Calculated properties

formula	system	theory	remark	result
free-standing (110) slab of nonpolar orthorhombic (Pbcn) HfO2 with 6 cation layers	indexed on a 4.9 × 5.7 × 5.2 Å cell, bare	r²SCAN+rVV10	not checked against measurements	E_surf (mean of both faces) 1.82 J/m²; energy difference E − E_m (m: bulk monoclinic P21/c phase) 491.7 meV per cation; total energy of the corresponding bulk phase relative to the bulk m-phase (P21/c) 120.4 meV per cation; absolute difference in E_vac between the top and bottom surfaces 0.00 eV
free-standing (101) slab of tetragonal (P42/nmc) ZrO2 with 5 cation layers	indexed on a 3.6 × 3.6 × 5.2 Å cell, with 2 H2O taken up on each face per 45 Å² cell	PBEsol on r²SCAN+rVV10 geometries	the same calculation in r2SCAN+rVV10 missed its lab check	E_surf (mean of both faces, relative to the crystal and free H2O at 0 K) 0.30 J/m²; adsorption energy per H2O relative to the bare film (negative if favorable) -1.270 eV